Calculated properties

Al₂O₃ (10-11) (R-3c), corundum lattice, 15.7 Å slab model relaxed with 1×1 periodicity, cleavage through a 0.44 Å gap between atomic layers, outermost layer O on each side, Al atom 0.72 Å deeper than the outermost atom by r2SCAN → outward displacement from the bulk site -0.23 Å, lateral displacement from the bulk site 0.05 Å, Bader charge 2.47 e, shortest Al-O distance 1.705 Å
WSi2, step along [1-10] on the (110) surface, C11b structure, unreconstructed, one layer high, from the vicinal (2 2 -1) surface with terraces 15.6 Å wide, lowest-energy edge termination in PBEsol at midway chemical potentials, whose least coordinated atom is Si with 5 neighbours, with 1 more Si atom per period than the crystal and its terraces would have, for the Si atom with 7 neighbours within 3.13 Å by PBEsol → outward displacement from the bulk site (normal to the vicinal surface) -0.04 Å, mean change in its bond lengths from the bulk -1.5 %